rock-salt magnesium sulfide [Fm-3m] / HSEsol / E<sub>form</sub> -1.63 eV/atom; vs experimental value: formation enthalpy -346 kJ/mol (298.15 K)
delta-AuSn [P63/mmc] / revPBE / E<sub>form</sub> -0.17 eV/atom; vs experimental value: formation enthalpy -30.5 kJ/mol (hexagonal, 298 K)
ETO [Pm-3m] / rev-vdW-DF2 / E<sub>form</sub> -3.37 eV/atom
Ta<sub>2</sub>AlC MAX phase / r²SCAN+rVV10 / E<sub>form</sub> -0.60 eV/atom
KEuPSe<sub>4</sub> [P2<sub>1</sub>/m] / r²SCAN0 / E<sub>form</sub> -1.23 eV/atom
Cd<sub>12</sub>Ge<sub>17</sub>B<sub>8</sub>O<sub>58</sub> [P-4] / revPBE / E<sub>form</sub> -1.53 eV/atom
monazite-type lead chromate / HSEsol / E<sub>form</sub> -1.48 eV/atom; vs experimental value: formation enthalpy -930.9 kJ/mol (298.15 K)
B32 LiIn / r²SCAN+D3 / E<sub>form</sub> -0.38 eV/atom
ThSi2-type barium digermanide / LAK / E<sub>form</sub> -0.45 eV/atom
GdIn<sub>3</sub> [Pm-3m] / r²SCAN0 / E<sub>form</sub> -0.57 eV/atom
hexagonal copper(II) selenide / MACE-MPA-0 (a learned potential that was trained on PBE), at its own relaxed structure and not DFT's / E<sub>form</sub> -0.14 eV/atom; vs experimental value: formation enthalpy -39.5 kJ/mol (298 K)
Ta<sub>4</sub>AlC<sub>3</sub> MAX phase / vdW-DF2 / E<sub>form</sub> -0.45 eV/atom